r2SCAN+rVV10//rev-vdW-DF2 run on reaction cyclo[CH2CH2CH2CH2CH]* → cyclo[CH2CH2CH2CHCH]* + H* on Al-terminated Al3Ta(110) (remark: the same calculation in rev-vdW-DF2 missed its lab check) finished: E_TS − E_IS, with the adsorbed reactant as initial state = 1.10 eV
ωB97X-D3(BJ) run on gaseous SnMe3Cl⁺, doublet, cation of: chlorotrimethyltin finished: Hirshfeld spin pop. per CH3 ligand (max) = 0.71, Hirshfeld N_α − N_β for the Cl atom = 0.05
r2SCAN on r2SCAN+rVV10 geometries run on Ir(111)-(2×2) with 0.25 ML of O in fcc sites, N atom (in C5H4N; bonded to 2 C, and to Ir of the surface) of reacted pyridine (split into C5H4N (on Ir and O) and H (on Ir)), areal coverage of 0.98 per square nanometer (remark: other products may be lower) finished: net Bader charge of the nitrogen atom in the ground state = -1.25 e, final-state Bader charge of N, including the core-hole charge = -1.18 e, Bader electrons gained by the adsorbate upon core-hole creation (overestimates the charge transfer) = 0.65
r2SCAN+rVV10 run on initially bare NiSi(010), in the setting Pnma, whose b is the shortest axis, after adsorbing 3.5 Cl per nm², 1.13 nm² cell (remark: the starting surface has a lower form) finished: average Bader charge on added Cl atoms coordinated to 1 Si = -0.75 e, mean Cl-Si bond distance for added Cl coordinated to 1 Si = 2.069 Å
DD-PBE0 on r2SCAN+rVV10 geometries run on perovskite SrHfO3, (110) film at 0% biaxial strain, space group P-1 (remark: not checked against measurements) finished: calculated electronic band gap = 6.38 eV
r2SCAN+rVV10 run on Lu-doped wurtzite GaN with Lu on 8.33% of cation sites, zero external stress, random alloy modelled by one Ga44Lu4N48 SQS, no domain walls (remark: not checked against measurements) finished: piezoelectric tensor element e33 = 1.03 C m⁻², piezoelectric tensor element e31 = -0.49 C m⁻², piezoelectric tensor element e15 = -0.30 C m⁻², effective e31 of a clamped film = -0.82 C m⁻²
B3LYP-D4/C-PCM run on aqueous-phase HF attack on a GeH(GeH3)2–H cluster representing germanium with cleavage of the Ge–H bond, microsolvated by 6 additional H2O, c(etchant) = 1 mol/L, direct path without an adduct (remark: this method missed its lab check; ωB97M-V's barriers for Ge and SiGe are far above those from measured etch rates) finished: rise in G at 25 °C evaluated between the same two points as the ωB97M-V barrier = 141.4 kJ/mol
ωB97X-V run on the transition state of the gas-phase ligand exchange MoOCl4 + Zn(C2H5)2 → MoO(C2H5)Cl3 + Zn(C2H5)Cl, singlet path finished: absolute frequency of the imaginary mode = 67 cm⁻¹, r(Cl–Zn) for the extra bond linking the two reactants = 2.49 Å, Mayer bond index of the additional Cl–Zn bond joining the two reactants = 0.27, overall charge on the first reactant's atoms by Hirshfeld (stockholder) partitioning = 0.02 e
LC-ωPBE-D3(BJ)/SMD//B3LYP-D4 run on HF-induced Si–O scission of SiF3-OSi(NH2)3 (SiON cluster model) in water, 1 M etchant, 3 more waters treated explicitly, associative channel (remark: this method missed its lab check; no saddle was found, so a constrained structure stands in for it; in ωB97M-V/SMD it lies below a neighboring minimum, so is no barrier from that side) finished: G_rel of the 1st TS (forming Si–O bond, 25 °C, zero at separated reactants) = 5.8 kJ/mol
HSE06 on r2SCAN geometries run on amorphous In-Ga-Zn oxide (In:Ga:Zn = 2:1:2), Zn atom (bonded to 4 O; 3.17 Å from the defect) at an O vacancy (charge +2; the missing O was bonded to 2 In and 2 Zn; nearest metals Zn at 1.8 Å, In at 2.3 Å, Zn at 2.9 Å, In at 2.9 Å and Zn at 3.2 Å) (remark: such values missed their lab check; a learned potential made the glass) finished: ⁶⁷Zn quadrupole coupling constant (C_Q) = 13.7 MHz
TASK run on O vacancy next to 2 substitutional N on 2 neighboring O sites, near the interface of amorphous Al2O3 on amorphous In3GaZn2O8, at a depth of 0.4 Å in amorphous In3GaZn2O8 from interface 1 (remark: one site in one model; one charge is only metastable; the glass itself may hold the carrier; includes a wider rearrangement of the stack; a broken-symmetry spin state; the same calculation in HSE06 missed its lab check) finished: thermodynamic charge-state transition energy (+3/+2) measured from the valence band top of amorphous In3GaZn2O8 = -0.21 eV
rev-vdW-DF2 run on Ru(C6H6)(tmm) adsorbed on Ru(0001), tmm: trimethylenemethane (remark: this method missed its lab check) finished: adsorption energy E_ads (negative = bound) = -1.74 eV, formation energy, ΔE_form, using solid Ru, CH4 gas and H2 gas as references = 10.52 eV
B2GP-PLYP-D3(BJ)//ωB97X-D3(BJ) run on gas-phase dissociation SiH2=NH → SiH2 + NH, parent molecule: silanimine (remark: not checked against measurements) finished: bond cleavage energy at 0 K = 4.67 eV
rev-vdW-DF2 run on the reaction cyclo[CH2CH2CH2CH2CH2CH]* → cyclo[CH2CH2CH2CH2CHCH]* + H* on Si-terminated tetragonal MoSi2(112) (remark: not checked against measurements) finished: ΔE_r (each adsorbed species calculated separately) = 0.30 eV
r²SCAN run on Σ5 (001) twist grain boundary in rock-salt MgO (remark: not checked against measurements; the cut leaves faces that lie above the crystal's plain ones) finished: separation energy = 1.15 J/m2
r2SCAN-D4//ωB97X-D3(BJ) run on the gas-phase dissociation CFCl2Br → CCl2Br + F (remark: not checked against measurements) finished: bond cleavage energy at 0 K = 4.34 eV
r2SCAN+rVV10 run on single Co atom on free-standing ML 1T-HfS2 with a top-bottom S vacancy pair at the shortest possible separation, as adsorbed, periodic sheet model with 46 atoms (remark: the spin state depends on the k-mesh) finished: ε_HOMO relative to E_vac on the atom's side = -5.13 eV, lowest unoccupied molecular orbital (LUMO) energy with respect to the vacuum on the atom's side of the sheet = -4.98 eV
rev-vdW-DF2 run on splitting of chemisorbed CC(O)CC(CF3)O into adsorbed CC(O)CC(CF2)O and a fluorine adatom on Al-terminated θ-CuAl2(001) (remark: not checked against measurements; the surface itself rearranges) finished: ΔE_r (each adsorbed species calculated separately) = -1.49 eV
r²SCAN run on In-Ga-Zn oxide (amorphous, 5:1:3 metal atomic ratio), O atom (bonded to 1 In and 3 Zn; 3.05 Å from the defect) at an O vacancy holding one H (charge -1; as H on metal; the missing O was bonded to 2 In, 1 Ga and 1 Zn; nearest metals Ga at 2.0 Å, In at 2.2 Å, In at 2.2 Å, Zn at 2.3 Å and In at 3.4 Å) (remark: not checked against measurements; a learned potential made the glass; it may ionize in a larger cell; metals trap two of the electrons, and in HSE06 such forms are almost never as stable as charge +1; without the cell's charged background, about 0.2 eV higher per unit of positive charge; with the core hole its sign may differ) finished: initial-state O 1s core-level binding energy shift relative to the O average in the defect-free film = -0.49 eV, initial-state chemical shift of the O 1s XPS binding energy from the same atom's defect-free value = -0.22 eV
RPBE run on threefold-coordinated Si atom bonded to two N and one O, close to the Si4O5N2/Si(001) interface, 4.1 Å into the amorphous Si4O5N2 from interface 1, total charge 0, reaction: Si-F + H2O → Si-OH + HF (remark: one path at one site in one model; an end point may not be fully relaxed; not checked against measurements) finished: forward barrier height = 1.68 eV
HISS run on 2Ga+1Al-backed N dangling-bond trap near Si3N4 on polar-face Al0.25Ga0.75N, 0.8 Å into the Al0.25Ga0.75N from interface 2, the N face, (000-1), of Al0.25Ga0.75N against Si3N4, total charge +1, reaction: N-H + H on an anion → bare N + H2 (remark: one path at one site in one model; an end point may not be fully relaxed; more than one step, with one saddle converged; a lower spin state wasn't relaxed; not checked against measurements) finished: energy of the transition state measured from the separated neutral dangling bond, H2 gas molecule and hole at the top of the Al0.25Ga0.75N valence band = -0.53 eV
r2SCAN+rVV10 run on orthorhombic Hf0.5Zr0.5O2 (space group Pbca, antipolar), Hf16Zr16O64 SQS supercell, one configuration, matched to the polar phase's (001) plane at -3% biaxial strain, own lowest-energy orientation finished: average Bader charge of Hf = 2.73 e, average Bader charge of Zr = 2.69 e, average Bader charge of O = -1.35 e
HISS run on an O vacancy with added H and F near the interface of amorphous SiO2 on amorphous InGaZnO4 (model 2), 2.3 Å into the amorphous InGaZnO4 from interface 1 (remark: one site in one model; the defect moves or rebonds away from this site; an unsure charge correction; a lower structure may be missing; not checked against measurements) finished: passivation reaction energy (negative if exothermic) exchanging atoms with H2 molecules and F2 molecules, Fermi level at mid-gap of amorphous InGaZnO4 = -3.27 eV, passivation reaction energy (negative if exothermic) from HF (Fermi level at mid-gap of amorphous InGaZnO4) = -0.23 eV
DLPNO-CCSD(T)/CBS//B3LYP-D4 plus ωB97M-V/SMD solvation run on the aqueous oxidation of the Si-Si bond of Si(OH)3-SiH3 (a cluster model of silicon) by H2O2, no further explicit waters, etchant at 1 mol/L, multistep oxidation (remark: this method missed its lab check; the change with temperature is unreliable) finished: log₁₀(k_TST/s⁻¹) per bond (80 °C, [etchant] = 1 M) = -7.8
r2SCAN ΔSCF on r2SCAN+rVV10 geometries run on AlN(0001) slab with a mixed top termination of 75% Al–NH2 and 25% Al–NH3, surface N atom (bonded to 2 H and Al, and to Al of the adsorbate; donating an H bond to N; level with the adsorbate-free surface's top heavy atom; one of 3 alike) beside intact adsorbed AlCl3, areal coverage of 1.00 per square nanometer (remark: its lab check passed, but had no case like this; the slab has an unscreened polarization field) finished: final-state contribution to the N 1s core-level shift relative to the substrate peak = 0.97 eV
scalar-relativistic Hartree-Fock run on isolated neutral Al–Sr atom pair, lowest electronic state found, classical scattering, repulsive part of the potential, vs. center-of-mass energy (remark: not checked against measurements) finished: transport cross section at 100 eV = 4.05 Å², transport cross section at 300 eV = 2.17 Å², transport cross section at 1000 eV = 1.03 Å², transport cross section at 3000 eV = 0.475 Å²
PBEsol + Boltzmann transport with a constant relaxation time run on ThCr2Si2-type BaRh2As2 in I4/mmm, r2SCAN structure (remark: the same calculation in r2SCAN missed its lab check on Hall coefficients for a constant mean free path; the mean Hall coefficient's sign depends on the scattering that is assumed) finished: weak-field ordinary Hall coefficient at 295 K with the magnetic field along the a axis = 0.015 ×10⁻¹⁰ m³/C, low-field ordinary Hall coefficient R_H at 295 K for B ∥ c = 0.507 ×10⁻¹⁰ m³/C, directional mean of the ordinary Hall coefficient for ω_cτ ≪ 1 at 295 K (R_H < 0 for electrons) = 0.179 ×10⁻¹⁰ m³/C
r2SCAN+rVV10 run on amorphous Si3N4 with 4.3 NH2 and 4.3 NH per nm², reaction Mo(CO)6 → Mo(CO)5* + CO at a full inhibitor layer of HCOOH (bound by HCOOH + NH2* → CHO2* + NH3; 4.3 per nm²), 1.16 nm² cell (remark: an unconfirmed saddle; one patch of a glass that a learned potential made; the slab has a lower form) finished: reacting Mo-N distance at the transition state = 2.95 Å, reacting Mo-C distance at the transition state = 2.87 Å
r²SCAN run on monoclinic Ga2O3, Pt_i migration, path: the lowest for long-range travel along one line, charge 0 (remark: not checked against measurements) finished: lowest principal value of the elastic dipole difference, saddle point minus orientation-averaged ground state (positive = expansive) = -1.1 eV, second-largest eigenvalue of the migration dipole tensor P_sad − ⟨P_gs⟩, ground state averaged over its orientations, positive sign for dilation = 2.2 eV, ΔP_max, largest principal elastic dipole of the transition state after subtracting the orientation-averaged ground-state dipole (positive for dilatation of the crystal) = 7.1 eV
PBEsol (partly with r2SCAN force constants) + T-matrix and Boltzmann transport run on 4H-SiC, W_i center, 4H phase, neutral defect, orientational average (remark: the same calculation in r2SCAN missed its lab check; from a small supercell, whose images affect the defect strongly; the force constants are rough) finished: κ_ph (T = 300 K, n_def = 1 × 10¹⁷ cm⁻³) = 418 W/(m·K), k_L (300 K, defect conc. 1e18 cm⁻³) = 370 W/(m·K), phonon thermal conductivity at 300 K and a defect density of 1 × 10¹⁹ cm⁻³ = 242 W/(m·K), lattice thermal conductivity κ_L (300 K, 1e20 defects/cm³) = 96.2 W/(m·K)
ωB97M-V without VV10//ωB97X-D3(BJ) run on gaseous P2H4, name: diphosphane finished: molecular dipole moment = 0.90 D, static electronic polarizability (α_xx + α_yy + α_zz)/3 = 8.59 Å^3
r²SCAN run on Mo, Ru_Mo center (remark: the same calculation in PBEsol missed its lab check) finished: relaxation volume ΔV_rel = -2.0 Å^3, formation energy sensitivity to equibiaxial tensile strain in the (110) plane, ∂E_form/∂ε = 37 meV/%, strain derivative of the defect formation energy under uniaxial tension along [100] = 17 meV/%